Calculated properties

1. Ge3N4 (P31c, no. 159), +3% biaxial strain in the (11-20) plane: DFT (PBEsol) mean biaxial stress (tension positive) 9.469 GPa
2. CaF2-type CoSi2, +2.4% biaxial strain in the (001) plane: PW91 (remark: doubtful) mean biaxial stress (tension positive) 4.737 GPa
3. L10 PtZn (P4/mmm), +1% biaxial strain in the (001) plane: DFT (LDA) (remark: doubtful) mean biaxial stress (tension positive) 1.892 GPa
4. intermetallic Fe3Co2 (I4/mmm, no. 139), +2.25% biaxial strain in the (001) plane: DFT (PBEsol) mean biaxial stress (tension positive) 6.326 GPa
5. ordered Ge1.5Si1.5N4 (R3, no. 146), -1.6% biaxial strain in the (10-10) plane: DFT (PBEsol) mean biaxial stress (tension positive) -7.298 GPa
6. hcp Cd (P6_3/mmc, no. 194), -4.5% biaxial strain in the (0001) plane: DFT (r2SCAN) mean biaxial stress (tension positive) -9.152 GPa
7. Cs2AgSbI6 (P4/mmm, no. 123), +3.6% biaxial strain in the (100) plane: LAK mean biaxial stress (tension positive) 0.917 GPa
8. ordered Mo0.5W0.5O3 (P4mm, no. 99), +1.5% biaxial strain in the (001) plane: DFT (r2SCAN) mean biaxial stress (tension positive) 6.557 GPa